First-principles data

Task: estimate the DFT-r2SCAN result for V3CP [Cmcm, orthorhombic].
Answer: phonon cut-off frequency ν_max 752 cm⁻¹, average phonon frequency ⟨ω⟩ 341 cm⁻¹, Θ_D from the first moment of the phonon DOS 655 K, width of the largest phonon bandgap 109 cm⁻¹, zero-point energy (ZPE) 63.5 meV/atom and specific heat c_v at 298 K 0.501 J g⁻¹ K⁻¹

Q: What does DFT-r2SCAN give for CsSc(SeO3)2 [Pnma]?
A: The phonon cut-off frequency ν_max is 893 cm⁻¹, the zone-center wavenumber ν_LO of the highest longitudinal mode is 893 cm⁻¹, the average phonon frequency ⟨ω⟩ is 330 cm⁻¹, the Θ_D from the first moment of the phonon DOS is 634 K, the width of the largest phonon bandgap is 143 cm⁻¹ and the zero-point energy (ZPE) is 61.5 meV/atom.

Q: What does r2SCAN+U give for Cu6CrO8 [Pm-3, cubic]?
A: The phonon cut-off frequency ν_max is 648 cm⁻¹, the zone-center wavenumber ν_LO of the highest longitudinal mode is 626 cm⁻¹, the average phonon frequency ⟨ω⟩ is 348 cm⁻¹, the Θ_D from the first moment of the phonon DOS is 668 K, the width of the largest phonon bandgap is 0 cm⁻¹ and the zero-point energy (ZPE) is 64.8 meV/atom.

Q: What does DFT-r2SCAN give for CoNi3Si8 [Pm-3m]?
A: The phonon cut-off frequency ν_max is 446 cm⁻¹, the average phonon frequency ⟨ω⟩ is 299 cm⁻¹, the Θ_D from the first moment of the phonon DOS is 574 K, the width of the largest phonon bandgap is 0 cm⁻¹, the zero-point energy (ZPE) is 55.7 meV/atom and the specific heat c_v at 298 K is 0.543 J g⁻¹ K⁻¹.

Task: estimate the r2SCAN+U result for ZnCoFe4O8 [F-43m].
Answer: phonon cut-off frequency ν_max 663 cm⁻¹, average phonon frequency ⟨ω⟩ 353 cm⁻¹, Θ_D from the first moment of the phonon DOS 677 K, width of the largest phonon bandgap 11 cm⁻¹, zero-point energy (ZPE) 65.6 meV/atom and specific heat c_v at 298 K 0.568 J g⁻¹ K⁻¹

Q: What does DFT-r2SCAN give for cubic germanium monoselenide (remark: may be too low, without LO-TO splitting)?
A: The phonon cut-off frequency ν_max is 182 cm⁻¹.

Task: estimate the DFT-r2SCAN result for PrIr2B2 [Fddd, orthorhombic].
Answer: phonon cut-off frequency ν_max 800 cm⁻¹, average phonon frequency ⟨ω⟩ 283 cm⁻¹, Θ_D from the first moment of the phonon DOS 543 K, width of the largest phonon bandgap 118 cm⁻¹, zero-point energy (ZPE) 52.7 meV/atom and specific heat c_v at 298 K 0.188 J g⁻¹ K⁻¹

Task: estimate the r2SCAN+rVV10 result for Cu2Ga2Te3Se [C2, monoclinic].
Answer: phonon cut-off frequency ν_max 238 cm⁻¹, zone-center wavenumber ν_LO of the highest longitudinal mode 238 cm⁻¹, average phonon frequency ⟨ω⟩ 139 cm⁻¹, Θ_D from the first moment of the phonon DOS 267 K, width of the largest phonon bandgap 13 cm⁻¹ and zero-point energy (ZPE) 25.8 meV/atom

Task: estimate the DFT-r2SCAN result for HfFeRuGe [F-43m, cubic].
Answer: phonon cut-off frequency ν_max 285 cm⁻¹, zone-center wavenumber ν_LO of the highest longitudinal mode 275 cm⁻¹, average phonon frequency ⟨ω⟩ 188 cm⁻¹, Θ_D from the first moment of the phonon DOS 361 K, width of the largest phonon bandgap 0 cm⁻¹ and zero-point energy (ZPE) 35.0 meV/atom

Task: estimate the r2SCAN+rVV10 result for Al2BiP [I-42d, tetragonal].
Answer: phonon cut-off frequency ν_max 445 cm⁻¹, zone-center wavenumber ν_LO of the highest longitudinal mode 445 cm⁻¹, average phonon frequency ⟨ω⟩ 235 cm⁻¹, Θ_D from the first moment of the phonon DOS 451 K, width of the largest phonon bandgap 31 cm⁻¹ and zero-point energy (ZPE) 43.7 meV/atom

Q: What does r2SCAN+rVV10 give for cesium tetrathiotungstate (Cs2WS4) [Pnma, orthorhombic]?
A: The phonon cut-off frequency ν_max is 494 cm⁻¹, the zone-center wavenumber ν_LO of the highest longitudinal mode is 494 cm⁻¹, the average phonon frequency ⟨ω⟩ is 170 cm⁻¹, the Θ_D from the first moment of the phonon DOS is 326 K, the width of the largest phonon bandgap is 267 cm⁻¹ and the zero-point energy (ZPE) is 31.6 meV/atom.

Q: What does DFT-r2SCAN give for Na3LiWO5 [P-1, triclinic]?
A: The phonon cut-off frequency ν_max is 839 cm⁻¹, the zone-center wavenumber ν_LO of the highest longitudinal mode is 838 cm⁻¹, the average phonon frequency ⟨ω⟩ is 343 cm⁻¹, the Θ_D from the first moment of the phonon DOS is 657 K, the width of the largest phonon bandgap is 21 cm⁻¹ and the zero-point energy (ZPE) is 63.7 meV/atom.

Q: What does DFT-r2SCAN give for CuScSnS4 [Imma] (remark: may be too low, without LO-TO splitting)?
A: The phonon cut-off frequency ν_max is 388 cm⁻¹.

Q: What does DFT-r2SCAN give for Li3Gd(BO3)2 [P21/c]?
A: The phonon cut-off frequency ν_max is 1413 cm⁻¹, the zone-center wavenumber ν_LO of the highest longitudinal mode is 1413 cm⁻¹, the average phonon frequency ⟨ω⟩ is 511 cm⁻¹, the Θ_D from the first moment of the phonon DOS is 980 K, the width of the largest phonon bandgap is 231 cm⁻¹ and the zero-point energy (ZPE) is 95.0 meV/atom.

Q: What does DFT-r2SCAN give for SrYCuSe2S [Cmcm, orthorhombic]?
A: The phonon cut-off frequency ν_max is 304 cm⁻¹, the zone-center wavenumber ν_LO of the highest longitudinal mode is 304 cm⁻¹, the average phonon frequency ⟨ω⟩ is 146 cm⁻¹, the Θ_D from the first moment of the phonon DOS is 280 K, the width of the largest phonon bandgap is 0 cm⁻¹ and the zero-point energy (ZPE) is 27.1 meV/atom.

Measurements on CaO (rock salt, Fm-3m) find a Debye temperature of 673 K (single crystal, 298 K, from elastic constants, Hill average from single-crystal constants).
Q: What does DFT-r2SCAN give for quicklime (CaO) [P63/mmc, hexagonal]?
A: The phonon cut-off frequency ν_max is 571 cm⁻¹, the average phonon frequency ⟨ω⟩ is 295 cm⁻¹, the Θ_D from the first moment of the phonon DOS is 565 K, the width of the largest phonon bandgap is 0 cm⁻¹, the zero-point energy (ZPE) is 54.8 meV/atom and the specific heat c_v at 298 K is 0.746 J g⁻¹ K⁻¹.